When B on Si's site next to a vacancy of N in β-Si3N4 (space group P63/m) (charge +1, spin 1/2, on the N site with 3 Si at a mean 1.73 Å, about Cs symmetry, nucleus: N with 3 Si at 1.70 to 1.76 Å, 1.7 Å from the atom with the most spin, mean of 2 alike) is calculated with r2SCAN on HSE06 geometries (remark: this charge is never the stable one; in a test radical the isotropic part was over 25% off the all-electron value), the isotropic part of the nitrogen-14 hyperfine tensor is 7.42 MHz and the ¹⁴N dipolar HFCC A_dip (A∥ = A_iso + 2A_dip) is 1.50 MHz.